Relaxed structures from a DFT study of these cases:
- an O vacancy with added S near the interface of amorphous HfO2 on amorphous In2O3
- an O vacancy near the interface of amorphous HfO2 on amorphous In2O3

They can include metastable forms and reference structures, such as a clean host or a free molecule. Learned potentials proposed many of the starting structures, and made any amorphous part.

A periodic cell (Hf40In52O157S, charge +4), relaxed in r2SCAN:
250
Lattice="11 0 0 0 11 0 0 0 26.2338" pbc="T T T"
O 10.868 9.477 0.015
Hf 7.73 8.101 0.233
Hf 5.689 5.361 0.304
O 9.539 7.13 0.279
O 5.806 9.391 0.323
O 0.001 4.541 0.457
In 1.854 5.623 0.477
O 3.971 6.303 0.478
In 9.826 0.213 0.624
O 1.058 0.825 0.558
O 7.722 0.851 0.761
O 2.748 3.623 0.992
O 2.722 9.653 1.087
In 4.172 8.2 1.247
In 5.724 0.264 1.427
In 0.785 2.869 1.423
O 3.795 1.222 1.615
O 6.617 7.028 1.612
O 8.634 9.276 1.729
O 9.928 1.932 1.918
In 10.762 8.268 1.855
In 7.93 2.754 2.031
O 1.552 7.165 2.008
O 5.667 4.445 2.061
In 2.106 0.123 2.418
O 6.109 1.914 2.717
In 4.214 3.01 2.71
O 8.401 4.607 2.936
O 1.1 4.675 2.943
O 0.216 10.127 3.065
O 1.395 1.901 3.324
In 6.696 5.786 3.296
O 4.233 7.487 3.263
In 7.453 9.108 3.39
O 5.616 10.14 3.352
In 10.237 5.249 3.572
In 2.4 6.373 3.73
O 10.151 7.389 3.741
In 10.325 1.379 3.934
O 8.293 1.931 4.131
O 3.558 4.49 4.179
O 7.207 7.413 4.522
O 2.678 10.523 4.501
In 6.362 0.932 4.623
O 4.307 1.999 4.745
In 1.666 3.524 4.7
In 4.189 9.025 4.68
O 10.523 3.362 4.856
In 0.81 9.502 4.996
O 7.864 10.348 5
O 6.477 4.88 5.209
O 2.28 7.969 5.261
In 8.344 3.514 5.513
O 9.253 5.434 5.615
O 1.385 5.515 5.604
In 9.149 7.47 5.616
O 10.722 0.399 5.717
In 4.804 3.75 5.818
In 3.164 0.799 6.123
O 6.693 2.41 6.246
O 5.12 10.897 6.334
In 6.2 6.599 6.417
O 4.727 8.112 6.51
O 10.456 8.859 6.506
O 1.928 2.498 6.559
In 8.992 10.457 6.692
In 10.814 4.853 6.93
In 2.659 6.686 7
O 7.678 7.991 7.064
O 4.509 5.465 7.176
O 9.678 3.05 7.441
In 0.299 1.508 7.511
O 1.91 10.879 7.669
In 5.949 1.316 7.831
O 4.409 2.813 7.766
In 5.739 9.381 7.875
O 7.425 10.763 8.133
O 1.594 4.971 8.166
O 10.111 6.433 8.166
O 7.403 5.153 8.333
O 10.127 0.016 8.448
O 1.718 7.641 8.59
In 0.403 9.229 8.587
In 2.718 3.436 8.82
In 5.601 4.424 8.923
In 8.269 7.135 8.898
O 4.69 -0.001 9.12
In 8.605 3.51 9.238
O 6.168 7.848 9.234
O 1.3 2.05 9.451
O 6.618 2.484 9.464
In 2.638 0.305 9.684
In 0.612 6.045 9.669
O 9.507 8.747 9.733
In 8.61 10.829 9.993
O 4.036 4.411 10.148
O 10.26 4.436 10.074
O 1.378 9.886 10.458
O 9.173 1.917 10.672
In 5.561 1.13 10.893
O 6.619 10.255 10.974
In 0.178 2.902 11.132
O 8.156 6.787 11.058
O 3.704 7.402 11.149
In 5.53 8.404 11.104
O 7.342 4.377 11.196
O 3.548 1.45 11.255
O 1.632 4.628 11.487
O 0.527 7.102 11.475
S 7.087 5.832 11.737
In 9.756 8.269 11.796
In 3.587 5.43 11.934
In 2.076 8.539 11.881
O 9.05 10.276 11.997
In 8.215 2.781 12.467
O 6.671 1.414 12.59
O 0.862 1.69 12.766
O 10.058 3.858 12.933
In 0.294 5.537 12.984
In 2.968 2.408 13.06
O 6.015 8.596 13.124
O 4.455 3.885 13.168
O 0.3 9.101 13.241
In 7.192 10.387 13.189
O 3.328 9.23 13.373
In 10.387 10.99 13.414
O 9.584 6.981 13.471
O 3.416 6.385 13.868
O 9.224 1.65 14.002
In 8.007 5.799 14.131
O 1.535 4.001 14.188
O 7.299 3.756 14.321
O 3.677 1.13 14.562
Hf 0.087 2.677 14.638
Hf 4.608 8.053 14.626
O 8.882 9.516 14.564
In 2.33 10.507 14.684
O 5.977 6.203 14.775
Hf 5.309 4.212 15.007
O 0.547 6.368 14.968
O 6.902 0.331 15.132
O 0.527 0.559 15.119
Hf 10.561 8.201 15.066
Hf 2.352 5.582 15.518
O 1.359 8.871 15.58
Hf 7.959 2.143 15.664
O 9.646 3.639 15.696
O 6.306 8.535 15.817
O 3.511 3.895 15.892
O 3.926 9.736 15.949
O 8.569 6.289 16.118
Hf 4.931 0.561 16.189
O 5.907 2.536 16.227
O 3.489 7.156 16.308
Hf 8.084 9.981 16.449
O 9.159 0.778 16.561
O 0.906 2.479 16.571
O 10.037 9.203 16.824
O 5.653 5.134 16.934
Hf 6.704 6.934 16.916
Hf 9.251 4.708 17.348
Hf 2.311 8.521 17.317
Hf 0.118 0.8 17.406
O 1.786 5.077 17.393
O 8.047 3.115 17.538
O 6.281 10.716 17.507
O 3.645 1.1 17.591
Hf 2.552 3.142 17.674
O 7.907 8.337 17.8
O 1.45 10.371 17.864
O 0.7 7.48 18.033
Hf 6.276 3.823 18.209
O 7.625 5.497 18.432
O 4.391 3.307 18.587
O 10.597 4.474 18.745
O 8.523 10.355 18.78
O 1.502 1.682 18.919
Hf 9.981 8.598 18.856
O 10.081 1.562 19.024
O 5.848 7.679 19.028
O 3.203 9.07 19.061
Hf 6.616 9.618 19.117
Hf 1.209 5.834 19.337
Hf 2.928 0.137 19.359
O 3.123 6.323 19.549
O 2.124 3.894 19.635
O 8.998 7.242 19.924
O 4.964 10.554 19.974
Hf 0.213 2.94 20.13
O 6.046 4.433 20.201
Hf 7.14 6.37 20.312
O 10.498 9.929 20.262
Hf 8.953 0.568 20.417
Hf 4.004 7.754 20.425
O 0.431 7.458 20.535
O 7.174 1.771 20.551
Hf 4.062 3.584 20.558
O 3.682 1.617 20.776
O 7.236 10.176 21.04
O 0.275 4.9 21.16
O 1.925 10.724 21.177
O 9.568 2.457 21.34
O 8.452 5.077 21.263
O 5.494 6.888 21.433
Hf 5.646 0.7 21.565
Hf 0.839 9.087 21.717
Hf 7.433 3.449 21.836
Hf 9.905 6.5 21.839
O 1.093 2.447 21.96
O 3.196 4.7 21.964
O 2.757 8.076 21.959
O 7.833 7.508 22.069
O 5.358 2.772 22.197
O 9.317 0.105 22.381
O 10.015 8.5 22.635
O 4.242 10.875 22.739
Hf 2.47 1.034 22.806
Hf 8.078 9.526 22.896
Hf 1.321 4.412 22.995
O 6.411 4.83 23.073
O 0.721 6.467 23.106
Hf 10.225 1.763 23.289
Hf 6.406 6.838 23.397
O 6.772 0.322 23.488
O 8.193 2.788 23.533
Hf 4.428 4.361 23.597
O 6.173 8.852 23.648
O 0.809 0.572 23.814
O 2.978 2.793 23.796
O 1.164 9.024 23.8
O 9.334 6.222 23.921
O 4.501 6.425 23.872
Hf 2.594 7.291 23.942
O 10.776 3.623 24.009
O 2.486 5.196 24.499
Hf 5.011 10.281 24.542
Hf 10.475 7.843 24.681
O 8.594 8.985 24.81
O 3.138 0.411 24.86
O 3.519 8.868 24.934
O 9.339 1.107 25.024
Hf 7.414 1.752 25.098
In 9.431 4.695 25.353
O 6.901 6.535 25.372
O 5.032 3.803 25.451
Hf 1.756 10.09 25.522
O 5.494 1.056 25.616
O 1.276 7.324 25.57
In 3.563 2.203 25.87
O 7.807 3.595 26.194

A periodic cell (Hf40In52O157S, charge +4), relaxed in r2SCAN:
250
Lattice="11 0 0 0 11 0 0 0 26.2338" pbc="T T T"
O 10.871 9.49 0.014
Hf 5.647 5.394 0.257
O 9.538 7.184 0.328
Hf 7.739 8.124 0.257
O 5.777 9.43 0.309
O 10.943 4.515 0.404
O 3.922 6.324 0.414
In 1.809 5.588 0.485
O 1.011 0.844 0.561
In 9.791 0.215 0.658
O 7.688 0.855 0.746
O 2.691 3.628 0.989
O 2.696 9.695 1.096
In 4.126 8.215 1.199
In 5.679 0.297 1.431
In 0.708 2.869 1.425
O 6.536 7.065 1.526
O 3.744 1.258 1.616
O 8.627 9.341 1.73
In 10.803 8.306 1.865
O 9.854 1.939 1.958
In 7.87 2.811 2.005
O 5.575 4.519 2.028
O 1.596 7.184 1.971
In 2.072 0.172 2.439
O 6.051 1.976 2.667
In 4.166 3.072 2.716
O 0.981 4.683 2.877
O 8.229 4.666 3.061
O 0.255 10.104 3.091
O 4.286 7.492 3.235
O 1.27 1.917 3.338
In 6.467 5.979 3.258
In 7.517 9.287 3.449
O 5.624 10.217 3.362
In 10.147 5.298 3.551
In 2.37 6.422 3.711
O 10.163 7.399 3.696
In 10.198 1.453 4.022
O 8.18 2.03 4.09
O 3.421 4.589 4.191
O 7.31 7.518 4.476
In 6.29 1.064 4.644
In 1.554 3.575 4.648
In 4.186 9.085 4.618
O 2.726 10.635 4.555
O 4.263 2.163 4.698
O 10.373 3.459 4.894
O 7.919 10.553 4.997
O 6.232 5.09 5.124
In 0.879 9.665 5.066
In 8.076 3.764 5.241
O 2.302 8.014 5.227
O 1.11 5.596 5.508
In 9.288 7.546 5.596
O 9.089 5.53 5.667
O 10.653 0.427 5.76
In 4.682 3.915 5.892
In 3.203 0.994 6.195
O 6.602 2.672 6.217
In 6.309 6.824 6.318
O 5.183 0.157 6.354
O 4.931 8.351 6.404
O 1.736 2.533 6.453
O 10.615 8.871 6.547
In 8.951 10.396 6.771
In 10.65 4.727 6.88
In 2.304 6.671 6.916
O 7.892 8.367 7.022
O 4.177 5.684 7.135
In 0.267 1.528 7.57
O 4.152 2.623 7.557
O 9.658 3.022 7.654
O 1.923 10.916 7.707
In 5.696 9.671 7.834
In 5.998 1.62 7.887
O 6.951 5.772 8.04
O 1.449 4.906 8.119
O 10.061 6.346 8.153
O 7.423 10.951 8.185
O 10.146 0.003 8.514
In 0.485 9.296 8.629
O 1.686 7.607 8.66
In 2.792 3.534 8.799
In 8.319 7.274 8.771
O 4.722 0.157 9.142
In 5.078 6.046 9.055
O 5.904 8.035 9.138
In 8.57 3.524 9.382
O 1.366 2.112 9.458
O 6.724 2.482 9.619
In 2.679 0.372 9.719
In 0.537 5.988 9.659
O 9.534 8.758 9.749
O 4.078 4.564 10.036
In 8.611 10.936 10.034
O 10.163 4.521 10.314
O 1.499 9.86 10.517
O 9.237 1.923 10.798
S 7.148 5.368 10.815
In 5.599 1.202 10.921
O 7.768 6.879 10.905
O 6.671 10.292 11.019
In 0.229 2.892 11.134
O 3.97 7.266 11.083
In 5.757 8.412 11.167
O 3.586 1.471 11.304
O 1.612 4.599 11.483
O 0.584 7.074 11.474
In 9.821 8.253 11.758
In 2.223 8.383 11.814
In 3.571 5.306 11.956
O 9.09 10.241 12.036
O 7.342 4.788 12.225
O 6.714 1.448 12.62
In 8.264 2.85 12.633
O 0.95 1.585 12.719
O 10.204 3.672 12.989
In 0.173 5.483 12.954
In 2.993 2.304 13.139
O 4.431 3.795 13.142
In 10.592 0.009 13.22
O 6.242 8.534 13.179
In 7.277 10.483 13.208
O 9.481 6.943 13.344
O 0.3 9.038 13.282
O 3.427 9.17 13.299
O 3.089 6.435 13.728
O 9.27 1.489 14.028
O 1.592 3.852 14.191
In 7.574 7.069 14.175
O 5.693 6.079 14.269
O 7.287 3.499 14.475
O 3.746 1.001 14.596
Hf 4.462 7.867 14.621
Hf 0.115 2.553 14.651
O 8.719 9.117 14.678
In 2.381 10.383 14.681
Hf 5.439 4.149 14.886
O 0.441 6.233 14.964
O 0.586 0.434 15.082
Hf 10.599 8.113 15.076
O 6.967 0.228 15.182
Hf 2.313 5.426 15.449
O 1.429 8.73 15.572
Hf 7.99 2.076 15.737
O 9.719 3.506 15.732
O 6.269 8.143 15.744
O 3.605 3.854 15.872
O 3.95 9.593 15.962
O 8.511 6.316 16.102
Hf 4.978 0.479 16.221
O 3.486 7.001 16.248
O 5.955 2.374 16.413
Hf 8.185 9.953 16.513
O 9.248 0.688 16.593
O 0.993 2.346 16.559
O 5.84 5.091 16.762
O 10.143 9.205 16.855
Hf 9.281 4.714 17.241
Hf 6.757 6.894 17.183
O 1.774 4.987 17.337
Hf 2.378 8.42 17.326
Hf 0.189 0.696 17.421
O 6.288 10.485 17.474
O 3.701 1.028 17.618
Hf 2.606 3.081 17.64
O 8.118 3.096 17.566
O 8.005 8.323 17.852
O 1.533 10.271 17.872
O 0.721 7.41 18.009
Hf 6.314 3.773 18.144
O 7.668 5.441 18.482
O 4.421 3.317 18.564
O 10.594 4.448 18.691
O 8.524 10.357 18.808
O 1.553 1.612 18.921
Hf 10.051 8.539 18.889
O 10.137 1.494 19.028
O 5.908 7.614 19.047
O 3.302 9.013 19.05
Hf 6.662 9.567 19.176
Hf 1.206 5.769 19.297
Hf 2.977 0.079 19.363
O 3.123 6.304 19.469
O 2.147 3.85 19.595
O 9.004 7.218 19.96
O 5.019 10.54 19.976
Hf 0.238 2.9 20.093
O 6.084 4.374 20.189
O 10.528 9.899 20.272
Hf 8.987 0.546 20.43
Hf 7.178 6.287 20.39
Hf 3.989 7.686 20.444
Hf 4.098 3.542 20.535
O 0.443 7.447 20.497
O 7.204 1.729 20.567
O 3.718 1.582 20.772
O 0.303 4.873 21.114
O 7.261 10.15 21.079
O 1.962 10.669 21.181
O 9.593 2.428 21.337
O 8.509 5.028 21.301
O 5.505 6.867 21.431
Hf 5.672 0.673 21.586
Hf 0.859 9.052 21.733
Hf 7.461 3.407 21.838
Hf 9.943 6.474 21.85
O 1.123 2.411 21.92
O 3.238 4.69 21.916
O 2.763 8.034 21.969
O 7.849 7.465 22.104
O 5.387 2.743 22.206
O 9.342 0.078 22.397
O 10.027 8.475 22.642
O 4.256 10.855 22.746
Hf 2.493 1.014 22.789
Hf 8.096 9.505 22.91
Hf 1.357 4.384 22.951
O 6.425 4.836 23.032
O 0.766 6.444 23.047
Hf 10.245 1.734 23.295
Hf 6.398 6.843 23.418
O 6.794 0.319 23.507
O 8.223 2.81 23.56
Hf 4.446 4.343 23.569
O 6.17 8.856 23.642
O 0.829 0.552 23.808
O 2.988 2.783 23.757
O 1.167 9 23.821
O 9.387 6.209 23.938
O 4.505 6.405 23.884
O 10.809 3.602 23.958
Hf 2.586 7.26 23.972
O 2.492 5.165 24.467
Hf 5.008 10.274 24.568
Hf 10.464 7.843 24.711
O 8.592 8.986 24.822
O 3.139 0.422 24.856
O 9.351 1.11 25.036
O 3.503 8.864 24.962
Hf 7.405 1.73 25.099
In 9.405 4.611 25.267
O 5.013 3.804 25.431
O 6.936 6.534 25.357
Hf 1.74 10.126 25.52
O 5.472 1.074 25.606
O 1.24 7.259 25.563
In 3.542 2.223 25.869
O 7.777 3.596 26.188

A periodic cell (Hf40In52O157S, charge +3, net moment 1 μB), relaxed in r2SCAN:
250
Lattice="11 0 0 0 11 0 0 0 26.2338" pbc="T T T"
O 10.906 9.478 0.014
Hf 5.391 5.47 0.129
Hf 7.746 8.193 0.226
O 5.849 9.485 0.244
O 9.532 7.163 0.271
O 10.982 4.568 0.434
O 1.108 0.834 0.529
In 9.839 0.204 0.62
O 3.809 6.512 0.593
O 7.733 0.852 0.749
In 1.754 5.722 0.692
O 2.745 3.695 0.965
O 2.815 9.691 1.112
In 0.794 2.878 1.349
In 5.726 0.358 1.378
In 4.354 8.33 1.461
O 3.803 1.301 1.595
O 8.684 9.356 1.709
O 6.548 7.46 1.815
O 9.945 1.949 1.861
O 5.596 4.63 1.911
In 10.696 8.364 1.926
In 7.972 2.795 1.964
O 1.468 7.307 2.131
In 2.139 0.166 2.427
O 6.125 2.042 2.646
In 4.239 3.114 2.674
O 8.435 4.713 2.709
O 1.114 4.784 2.888
O 0.192 10.237 3.08
In 6.738 5.815 3.17
O 5.559 10.184 3.234
O 1.386 1.968 3.253
In 7.361 9.066 3.307
O 4.207 7.581 3.447
In 10.217 5.29 3.552
O 10.042 7.416 3.746
In 2.381 6.484 3.801
In 10.33 1.412 3.884
O 8.293 1.991 4.086
O 3.577 4.524 4.196
In 6.353 0.948 4.54
O 7.206 7.388 4.515
O 2.622 10.639 4.519
In 1.679 3.576 4.623
O 4.345 1.996 4.667
O 10.523 3.417 4.789
In 4.14 9.176 4.815
O 7.81 10.343 4.907
In 0.771 9.626 5.044
O 6.473 4.809 5.086
O 2.197 8.091 5.324
In 8.343 3.489 5.558
O 9.225 5.419 5.6
O 1.376 5.569 5.576
O 10.641 0.459 5.706
In 9.115 7.461 5.653
In 4.854 3.674 5.841
In 3.181 0.911 6.165
In 6.115 6.578 6.18
O 5.055 10.752 6.237
O 6.702 2.336 6.256
O 1.81 2.555 6.474
O 10.371 8.905 6.512
O 4.609 8.002 6.57
In 8.925 10.501 6.628
In 10.844 4.794 6.877
In 2.603 6.751 6.987
O 7.548 7.842 7.109
O 4.481 5.391 7.166
O 9.642 3.059 7.443
In 0.274 1.522 7.513
O 4.24 2.4 7.568
O 1.834 10.88 7.625
In 5.974 1.216 7.84
In 5.684 9.247 7.893
O 1.658 4.974 8.146
O 10.18 6.426 8.058
O 7.364 10.552 8.054
O 10.044 0.054 8.442
O 7.401 5.103 8.45
O 1.714 7.685 8.623
In 0.331 9.248 8.583
In 2.879 3.456 8.717
In 8.358 7.032 8.866
In 5.481 5.511 9.08
O 4.668 10.831 9.098
In 8.537 3.458 9.281
O 5.947 7.578 9.296
O 1.4 2.094 9.387
In 2.63 0.278 9.61
O 6.972 1.873 9.553
In 0.623 6.042 9.609
O 9.475 8.695 9.71
In 8.506 10.903 9.958
O 4.194 4.365 10.103
O 10.277 4.44 10.055
O 1.344 9.907 10.46
O 9.341 1.905 10.75
In 5.542 0.93 10.888
O 6.613 10.046 10.949
In 0.256 2.889 11.03
O 8.155 6.709 11.036
O 7.427 4.217 11.173
In 5.497 8.297 11.21
O 3.545 1.316 11.256
O 3.677 7.258 11.28
O 0.528 7.085 11.422
O 1.71 4.568 11.499
S 7.187 5.67 11.774
In 9.729 8.234 11.778
In 2.034 8.532 11.842
In 3.676 5.27 11.972
O 9.04 10.256 11.97
In 8.202 2.61 12.425
O 6.685 1.218 12.562
O 0.826 1.744 12.757
In 0.403 5.531 12.92
In 2.965 2.295 13.046
O 4.508 3.698 13.113
O 9.961 4.006 13.059
O 5.937 8.578 13.21
In 7.221 10.271 13.223
O 0.283 9.095 13.259
In 10.413 -0.001 13.35
O 9.639 6.959 13.46
O 3.221 9.062 13.458
O 9.254 1.641 14.014
In 8.515 5.335 14.136
O 3.97 6.063 14.129
O 7.254 3.54 14.224
O 1.559 3.972 14.205
O 3.644 1.029 14.545
Hf 0.084 2.687 14.646
O 8.842 9.464 14.601
Hf 4.567 8.087 14.736
In 2.274 10.43 14.731
O 6.606 6.002 14.775
O 0.774 6.441 14.799
Hf 5.343 4.31 14.899
O 6.898 0.336 15.148
O 0.524 0.569 15.107
Hf 10.52 8.136 15.089
Hf 2.427 5.527 15.571
Hf 7.911 2.131 15.665
O 9.599 3.721 15.659
O 1.278 8.871 15.688
O 6.232 8.464 15.844
O 3.55 3.831 15.903
O 3.903 9.746 15.991
O 9.004 6.373 16.146
Hf 4.907 0.592 16.184
O 5.885 2.59 16.232
O 3.383 7.192 16.325
Hf 8.078 10.017 16.481
O 9.155 0.795 16.573
O 0.83 2.49 16.596
Hf 6.988 6.823 16.654
O 5.586 5.291 16.873
O 10.026 9.251 16.858
Hf 0.105 0.763 17.407
Hf 9.315 4.7 17.411
O 1.774 5.054 17.397
Hf 2.263 8.505 17.413
O 8.021 3.155 17.523
O 6.256 10.714 17.473
O 3.615 1.116 17.579
Hf 2.553 3.099 17.665
O 7.848 8.333 17.787
O 1.476 10.366 17.905
Hf 6.222 3.91 18.099
O 0.665 7.457 18.116
O 7.634 5.552 18.335
O 4.387 3.323 18.567
O 10.625 4.437 18.805
Hf 9.927 8.591 18.844
O 8.498 10.351 18.78
O 1.501 1.658 18.919
O 10.09 1.533 19.024
Hf 6.574 9.643 19.121
O 3.193 9.016 19.184
O 5.843 7.777 19.342
Hf 2.926 0.115 19.39
Hf 1.224 5.808 19.404
O 2.132 3.865 19.636
O 3.155 6.266 19.584
O 9.048 7.167 19.903
O 4.968 10.679 19.902
O 6.075 4.444 20.129
Hf 0.242 2.897 20.15
Hf 7.12 6.38 20.306
O 10.489 9.872 20.265
Hf 8.945 0.559 20.413
Hf 4.07 3.596 20.537
Hf 4.036 7.652 20.546
O 7.194 1.752 20.553
O 0.5 7.393 20.651
O 3.642 1.637 20.797
O 7.205 10.179 21.033
O 0.303 4.877 21.191
O 1.927 10.691 21.19
O 9.579 2.443 21.322
O 8.445 5.076 21.273
Hf 5.637 0.714 21.549
O 5.482 6.685 21.597
Hf 7.463 3.425 21.814
Hf 0.85 9.056 21.759
Hf 9.896 6.487 21.855
O 1.085 2.419 21.986
O 3.202 4.695 21.957
O 7.823 7.535 22.001
O 5.37 2.786 22.148
O 2.776 7.983 22.076
O 9.321 0.083 22.358
O 10.016 8.484 22.651
O 4.255 10.838 22.704
Hf 2.486 1.009 22.812
Hf 8.058 9.52 22.881
Hf 1.313 4.397 23.038
O 6.487 4.734 23.17
Hf 10.236 1.728 23.281
O 0.567 6.387 23.262
O 6.772 0.256 23.463
O 8.209 2.683 23.47
Hf 6.612 6.728 23.478
Hf 4.451 4.338 23.56
O 6.206 8.753 23.679
O 0.821 0.522 23.794
O 2.975 2.781 23.788
O 1.176 8.967 23.837
O 9.083 6.258 23.905
O 10.744 3.604 24.014
Hf 2.653 7.261 24.06
O 4.68 6.321 24.172
O 2.537 5.195 24.456
Hf 5.051 10.251 24.527
Hf 10.482 7.836 24.703
O 3.16 0.389 24.836
O 8.613 9.022 24.806
O 3.551 8.867 24.924
O 9.364 1.047 25.002
Hf 7.444 1.723 25.082
In 9.406 4.724 25.339
O 4.976 3.776 25.435
O 5.501 1.081 25.555
O 6.908 6.535 25.563
O 1.287 7.314 25.617
Hf 1.806 10.061 25.554
In 3.529 2.198 25.859
O 7.882 3.502 26.109

A periodic cell (Hf40In52O157S, charge +3, net moment 1 μB), relaxed in r2SCAN:
250
Lattice="11 0 0 0 11 0 0 0 26.2338" pbc="T T T"
O 10.885 9.476 0.031
Hf 5.565 5.448 0.292
O 9.527 7.155 0.314
Hf 7.73 8.115 0.27
O 5.802 9.431 0.295
O 10.997 4.527 0.435
O 1.065 0.834 0.543
O 3.876 6.405 0.493
In 9.839 0.215 0.634
In 1.799 5.657 0.614
O 7.738 0.82 0.745
O 2.747 3.658 0.987
O 2.757 9.696 1.086
In 5.726 0.303 1.419
In 0.785 2.866 1.398
In 4.223 8.26 1.362
O 3.796 1.266 1.615
O 6.494 7.119 1.621
O 8.627 9.277 1.761
O 9.922 1.935 1.911
In 10.739 8.318 1.922
In 7.948 2.785 2.017
O 5.618 4.513 2.027
O 1.544 7.258 2.061
In 2.118 0.152 2.438
O 6.123 1.966 2.675
In 4.219 3.056 2.738
O 8.422 4.7 2.762
O 1.102 4.754 2.903
O 0.21 10.179 3.085
O 1.376 1.947 3.284
In 6.723 5.796 3.257
O 5.602 10.174 3.314
O 4.205 7.574 3.359
In 7.437 9.149 3.429
In 10.213 5.263 3.585
In 2.381 6.459 3.792
O 10.138 7.395 3.769
In 10.309 1.425 3.942
O 8.272 2.013 4.133
O 3.556 4.545 4.231
O 7.25 7.41 4.502
O 2.657 10.629 4.533
In 6.337 0.985 4.614
O 4.331 2.045 4.713
In 1.66 3.578 4.653
O 10.505 3.417 4.817
In 4.167 9.146 4.763
O 7.835 10.415 5.003
In 0.809 9.623 5.06
O 6.454 4.862 5.169
O 2.245 8.061 5.321
In 8.331 3.505 5.607
O 9.217 5.428 5.639
O 1.335 5.571 5.598
O 10.659 0.448 5.731
In 9.204 7.465 5.668
In 4.808 3.747 5.912
In 3.172 0.922 6.194
O 6.658 2.414 6.285
In 6.208 6.616 6.289
O 5.082 10.854 6.285
O 1.777 2.522 6.456
O 4.719 8.079 6.512
O 10.442 8.913 6.54
In 8.959 10.481 6.712
In 10.83 4.797 6.939
In 2.586 6.721 7.006
O 7.653 7.968 7.084
O 4.472 5.498 7.237
In 0.274 1.547 7.546
O 9.596 3.075 7.465
O 4.178 2.464 7.604
O 1.86 10.879 7.68
In 5.937 1.306 7.873
In 5.696 9.366 7.858
O 10.213 6.476 8.076
O 7.385 10.678 8.133
O 1.65 4.946 8.173
O 7.323 5.245 8.445
O 10.094 0.068 8.475
In 0.402 9.262 8.609
O 1.744 7.665 8.669
In 2.883 3.475 8.871
In 8.39 7.111 8.854
In 5.428 5.701 9.202
O 4.681 10.879 9.161
In 8.449 3.544 9.29
O 5.999 7.759 9.264
O 1.367 2.105 9.428
O 6.82 2.154 9.537
In 2.635 0.302 9.671
In 0.635 6.015 9.67
O 9.509 8.775 9.707
O 10.197 4.468 9.998
In 8.565 10.946 9.993
O 4.173 4.467 10.179
O 1.358 9.913 10.54
O 9.25 1.915 10.765
In 5.58 1.135 10.917
O 8.144 6.835 11
O 6.626 10.237 11.031
In 0.179 2.946 11.051
O 3.759 7.344 11.133
O 3.572 1.474 11.215
In 5.47 8.517 11.154
O 7.517 4.375 11.295
O 1.573 4.657 11.43
O 0.502 7.083 11.494
S 7.089 5.837 11.67
In 9.757 8.269 11.748
In 2.084 8.466 11.874
In 3.496 5.383 11.984
O 9.059 10.263 12.019
O 6.685 1.4 12.624
In 8.249 2.794 12.551
O 0.949 1.675 12.686
O 10.161 3.735 12.909
In 0.158 5.53 13.013
In 10.602 0.075 13.119
In 2.996 2.311 13.058
O 4.372 3.847 13.154
O 6.159 8.509 13.158
In 7.248 10.432 13.21
O 0.288 9.097 13.272
O 3.4 9.241 13.299
O 9.509 7.017 13.442
O 3.014 6.5 13.76
O 9.274 1.535 13.993
O 1.529 3.963 14.176
In 7.528 7.056 14.17
O 7.245 3.57 14.346
O 5.597 6.085 14.331
O 3.731 1.062 14.577
Hf 0.099 2.609 14.611
Hf 4.423 7.91 14.621
O 8.667 9.17 14.68
In 2.359 10.444 14.688
Hf 5.382 4.154 14.908
O 0.557 0.489 15.033
O 0.404 6.294 15.052
Hf 10.571 8.182 15.066
O 6.945 0.275 15.172
Hf 2.278 5.482 15.478
O 1.413 8.784 15.568
Hf 7.97 2.143 15.656
O 9.691 3.57 15.678
O 6.23 8.169 15.74
O 3.547 3.884 15.881
O 3.937 9.649 15.958
O 8.446 6.324 16.102
Hf 4.963 0.516 16.202
O 5.936 2.439 16.349
O 3.455 7.054 16.276
O 0.963 2.392 16.537
Hf 8.16 10.02 16.508
O 9.212 0.763 16.565
O 5.797 5.117 16.785
O 10.125 9.281 16.852
Hf 9.268 4.75 17.225
Hf 6.723 6.923 17.178
Hf 2.342 8.467 17.33
Hf 0.157 0.74 17.393
O 1.759 5.027 17.37
O 8.095 3.139 17.507
O 6.27 10.537 17.474
O 3.696 1.067 17.61
Hf 2.582 3.113 17.643
O 7.98 8.361 17.83
O 1.521 10.327 17.853
O 0.697 7.458 18.031
Hf 6.304 3.804 18.147
O 7.653 5.467 18.482
O 4.407 3.346 18.558
O 10.574 4.476 18.692
O 8.513 10.391 18.796
O 1.535 1.647 18.907
Hf 10.023 8.578 18.884
O 10.123 1.522 19.013
O 5.895 7.645 19.059
O 3.269 9.04 19.06
Hf 6.649 9.597 19.167
Hf 1.193 5.801 19.316
Hf 2.962 0.11 19.358
O 3.11 6.331 19.504
O 2.136 3.876 19.606
O 8.983 7.254 19.954
O 5.006 10.556 19.975
Hf 0.228 2.929 20.09
O 6.07 4.399 20.187
O 10.516 9.922 20.27
Hf 8.983 0.567 20.425
Hf 7.163 6.314 20.396
Hf 4.088 3.563 20.537
O 0.428 7.466 20.525
Hf 3.982 7.72 20.462
O 7.197 1.746 20.551
O 3.704 1.603 20.766
O 0.294 4.895 21.122
O 7.26 10.16 21.069
O 1.954 10.688 21.175
O 9.593 2.445 21.321
O 8.5 5.049 21.293
O 5.495 6.89 21.454
Hf 5.672 0.686 21.587
Hf 0.85 9.075 21.749
Hf 7.454 3.421 21.829
O 1.115 2.435 21.926
O 3.235 4.704 21.924
Hf 9.928 6.494 21.861
O 2.748 8.044 21.983
O 7.846 7.477 22.107
O 5.384 2.753 22.197
O 9.338 0.093 22.386
O 10.019 8.494 22.654
O 4.255 10.867 22.738
Hf 2.496 1.031 22.791
Hf 8.088 9.523 22.916
Hf 1.348 4.403 22.969
O 6.426 4.842 23.029
O 0.736 6.448 23.079
Hf 10.25 1.752 23.28
Hf 6.423 6.836 23.447
O 6.79 0.305 23.487
O 8.214 2.762 23.517
Hf 4.44 4.359 23.58
O 6.17 8.848 23.642
O 0.833 0.554 23.785
O 2.997 2.792 23.766
O 1.156 8.998 23.835
O 9.348 6.222 23.945
O 4.528 6.416 23.935
O 10.794 3.619 23.974
Hf 2.587 7.265 23.995
O 2.509 5.178 24.455
Hf 5.013 10.275 24.563
Hf 10.466 7.848 24.724
O 8.579 8.985 24.835
O 3.151 0.433 24.858
O 3.506 8.887 24.916
O 9.379 1.088 25.012
Hf 7.445 1.73 25.103
In 9.437 4.665 25.336
O 5.024 3.845 25.447
O 6.91 6.523 25.411
Hf 1.774 10.112 25.534
O 5.503 1.084 25.599
O 1.246 7.259 25.582
In 3.576 2.23 25.876
O 7.857 3.528 26.157
